Computed values

When CrWN2 [P-6m2] (-1.5% biaxial strain in the (0001) plane, other dimensions held) is calculated with revPBE, the density of states within about 0.2 eV of the Fermi level is 0.728 states/eV per atom, the mean Fermi velocity is 3.376 10⁵ m/s, the spin polarisation near the Fermi level is 25.92 % and the largest spin moment on one atom is 0.683 μB.
Experimentally, Mo (Im-3m) has a shear modulus of 117 GPa (297 K), a Young's modulus of 330 GPa (annealed), a C11 of 463.7 GPa (single crystal, 273 K) and a C12 of 176 GPa (single crystal, 293 K, ultrasonic). When Mo is calculated with PBE, the density of states within about 0.2 eV of the Fermi level is 0.639 states/eV per atom, the mean Fermi velocity is 7.756 10⁵ m/s, the shear modulus (Hill average) is 120.9 GPa, the Young's modulus (Hill average) is 313.7 GPa, the elastic constant C11 is 458.7 GPa and the elastic constant C12 is 156.5 GPa.
We ran PBEsol on CoCuAl$_3$ [P3m1, trigonal] (under biaxial strain of +1% in the (11$\bar{2}$0) plane) and found that its density of states within about 0.2 eV of the Fermi level is 0.279 states/eV per atom, its energy relative to the unstrained cell is 2.351 meV/atom and its mean in-plane stress, positive in tension is 2.734 GPa.
We ran LDA on La2Co3Cu3 [Pmmm] (remark: doubtful) and found that its density of states within about 0.2 eV of the Fermi level is 0.619 states/eV per atom.
When TiVWGe$_6$ [P2, monoclinic] (uniaxial strain ε = +2.4% along [010]) is calculated with RPBE, the density of states within about 0.2 eV of the Fermi level is 0.507 states/eV per atom, the energy relative to the unstrained cell is 8.283 meV/atom and the uniaxial stress, positive in tension is 6.919 GPa.
When Ni$_2$AgGe [Fm$\bar{3}$m, cubic] (in the Ni$_2$ZnGe lattice) is calculated with PBEsol, the density of states within about 0.2 eV of the Fermi level is 0.505 states/eV per atom, the mean Fermi velocity is 6.375 10⁵ m/s, the shear modulus (Hill average) is 30.13 GPa, the Young's modulus (Hill average) is 86.99 GPa, the elastic constant C11 is 269.5 GPa and the elastic constant C12 is 251.0 GPa.
We ran PBE on L12 ZrIr$_3$ [Pm$\bar{3}$m, cubic] and found that its density of states within about 0.2 eV of the Fermi level is 0.708 states/eV per atom and its mean Fermi velocity is 5.004 10⁵ m/s.
When Nb$_5$C$_2$N$_3$ [Immm, orthorhombic] is calculated with PBE, the density of states within about 0.2 eV of the Fermi level is 0.416 states/eV per atom.